Computed values

r2SCAN+rVV10 gives SiH3(NiPr2) adsorbed on fluorinated bixbyite In2O3(111), with 3.4 bridging F per nm² (coverage 0.56 per nm², intact) (remark: at best metastable, as a reacted form is lower in r2SCAN+rVV10; a bond of the surface opens) a shortest Si-F bond length between adsorbate and surface of 1.94 Å, a largest Δr(Si–N) upon adsorption of 0.081 Å, a largest Δr(Si–H) upon adsorption of 0.036 Å and a largest Δr(C–N) upon adsorption of 0.014 Å.